DFT results

Calculations on the (100) surface plane of Ag4 Cu3 [I4mm, tetragonal] (slab thickness = 7.1 Å) with r2SCAN+SOC (remark: doubtful) yield a density of states within about 0.2 eV of the Fermi energy of 0.305 states/eV per atom. Calculations on the (001) surface plane of As1 Hg1 Sb1 Sn3 [P2_1/m, monoclinic] (slab thickness = 8.9 Å) with PBEsol+D3(BJ) yield a density of states within about 0.2 eV of the Fermi energy of 0.506 states/eV per atom. With r2SCAN, we obtain for the (110) surface of NiAu3 [P4/mmm] (10.2 Å film) a density of states within about 0.2 eV of the Fermi energy of 0.758 states/eV per atom. With PBEsol, we obtain for the (10-10) surface of LaPdSn [P-62m] (6.6 Å film) (remark: doubtful) a density of states within about 0.2 eV of the Fermi energy of 0.791 states/eV per atom. With r2SCAN+rVV10, we obtain for the (100) surface plane of CrP2 (chromium diphosphide) [C2/m, monoclinic] (slab thickness = 3.5 Å) a density of states within about 0.2 eV of the Fermi energy of 0.648 states/eV per atom. Calculations on the (101) surface of MoPt3Cu2 [P4/mmm] (5.3 Å film) with optB88-vdW yield a density of states within about 0.2 eV of the Fermi energy of 0.739 states/eV per atom. Calculations on a (110) slab of Au2 Zr1 (about 10 Å thick, with cadmium in place of the outermost gold) with WC yield a density of states within about 0.2 eV of the Fermi energy of 0.853 states/eV per atom. With optB86b-vdW, we obtain for a freestanding sheet of S4 Sn1 W1 [Pmmn, orthorhombic] (3-layer slab) a density of states within about 0.2 eV of the Fermi energy of 0.329 states/eV per atom. With r2SCAN+rVV10, we obtain for the (110) surface plane of Mg1 Mo1 Ti2 [P4/mmm, tetragonal] (slab thickness = 11.4 Å) a density of states within about 0.2 eV of the Fermi energy of 1.190 states/eV per atom. Calculations on the (110) surface plane of Co1 Fe3 Pt4 [P4/mmm, tetragonal] (slab thickness = 7.6 Å) with WC yield a density of states within about 0.2 eV of the Fermi energy of 1.138 states/eV per atom, a spin polarization near E_F of -60.39 % and a max. atomic spin moment m_s of 3.248 μB. With HSE06, we obtain for a (10-11) slab of Ag6 Mg8 Sn1 (approximately 13 Å thick, indexed in the ordered unit cell, with Pd on the outermost Ag sites) a density of states within about 0.2 eV of the Fermi energy of 0.345 states/eV per atom. Calculations on the (10-11) surface plane of Ir3 Ru1 [P6_3/mmc, hexagonal] (slab thickness = 9.6 Å) with HSE06 yield a density of states within about 0.2 eV of the Fermi energy of 0.820 states/eV per atom. Calculations on a sheet of SbP [P-1] (1 layer) with HSE06+D3(BJ) yield a density of states within about 0.2 eV of the Fermi energy of 0.100 states/eV per atom. Calculations on the (100) surface plane of Au1 Ba1 Ga2 Mg1 [Imm2, orthorhombic] (slab thickness = 11.1 Å) with MS-PBEl yield a density of states within about 0.2 eV of the Fermi energy of 0.660 states/eV per atom. Calculations on the (110) surface plane of C1 Nb1 Ti2 [C2/m, monoclinic] (slab thickness = 10.3 Å) with HSE06 yield a density of states within about 0.2 eV of the Fermi energy of 0.629 states/eV per atom. With PBEsol, we obtain for the (0001) surface plane of Pt3 Te8 [R-3, rhombohedral] (slab thickness = 7.2 Å) a density of states within about 0.2 eV of the Fermi energy of 0.495 states/eV per atom. Calculations on the (100) surface plane of Ga1 Nb5 Sn2 [C2/c, monoclinic] (slab thickness = 10.6 Å) with PBEsol yield a density of states within about 0.2 eV of the Fermi energy of 0.849 states/eV per atom. With optB86b-vdW, we obtain for In1 S2 Te1 [R-3m, rhombohedral] a density of states within about 0.2 eV of the Fermi energy of 0.336 states/eV per atom and a mean Fermi velocity ⟨v_F⟩ of 5.536 10⁵ m/s. Calculations on Au2 Pd1 Zn2 [R-3m, rhombohedral] with MS0 yield a density of states within about 0.2 eV of the Fermi energy of 0.207 states/eV per atom. With HISS, we obtain for the (0001) surface plane of Bi2 N1 Ti6 [P-3m1, trigonal] (slab thickness = 9.6 Å) a density of states within about 0.2 eV of the Fermi energy of 0.512 states/eV per atom. Calculations on L12 Pd3Cu with HSE06 yield a density of states within about 0.2 eV of the Fermi energy of 0.706 states/eV per atom. With PBEsol, we obtain for the (100) surface of Mg7In2Ga2 [C2/m] (6.8 Å film) a density of states within about 0.2 eV of the Fermi energy of 0.473 states/eV per atom. Calculations on the (111) surface plane of L12 ZrPt3 (slab thickness = 4.6 Å) with PBEsol yield a density of states within about 0.2 eV of the Fermi energy of 1.016 states/eV per atom. With mTASK, we obtain for the (101) surface plane of Pt1 Ta2 [I4/mcm, tetragonal] (slab thickness = 12.0 Å) a density of states within about 0.2 eV of the Fermi energy of 0.779 states/eV per atom. With r2SCAN, we obtain for the (110) surface plane of Bi1 Ir1 Sc1 [F-43m, cubic] (slab thickness = 9.0 Å) a density of states within about 0.2 eV of the Fermi energy of 0.720 states/eV per atom. With PBEsol, we obtain for a (110) slab of Ba1 Ca2 Mg1 (slab thickness of about 12 Å, surface indexed in the ordered cell) a density of states within about 0.2 eV of the Fermi energy of 1.338 states/eV per atom. With HSE06, we obtain for the (11-20) surface plane of Au1 In2 Sb1 Sn2 [R-3m, rhombohedral] (slab thickness = 8.1 Å) a density of states within about 0.2 eV of the Fermi energy of 0.476 states/eV per atom. Calculations on the (10-10) surface plane of Mo1 Nb1 Si1 [P-62m, hexagonal] (slab thickness = 11.9 Å) with r2SCAN yield a density of states within about 0.2 eV of the Fermi energy of 0.548 states/eV per atom. Calculations on In1 Y2 Zn1 [P4/mmm, tetragonal] with HSE06 yield a density of states within about 0.2 eV of the Fermi energy of 0.520 states/eV per atom and a mean Fermi velocity ⟨v_F⟩ of 4.579 10⁵ m/s. With r2SCAN+D3(BJ), we obtain for the (001) surface plane of Ca1 Pd2 Sn1 [Pmmn, orthorhombic] (slab thickness = 10.6 Å) a density of states within about 0.2 eV of the Fermi energy of 0.365 states/eV per atom. Calculations on O4 Pd1 Pt1 Rb2 [Amm2, orthorhombic] with PBEsol yield a density of states within about 0.2 eV of the Fermi energy of 0.776 states/eV per atom, a polycrystalline shear modulus in the Voigt-Reuss-Hill approximation of 12.89 GPa, a Hill-averaged Young's modulus of 33.97 GPa, an isotropic Poisson ratio (VRH) of 0.318, a speed of sound (longitudinal, polycrystalline) of 3.044 km s⁻¹ and a transverse wave speed c_T in a polycrystalline solid of 1.573 km s⁻¹. With PBEsol, we obtain for the (110) surface plane of Ag1 Cu3 [P4/mmm, tetragonal] (slab thickness = 3.8 Å) (remark: doubtful) a density of states within about 0.2 eV of the Fermi energy of 0.303 states/eV per atom.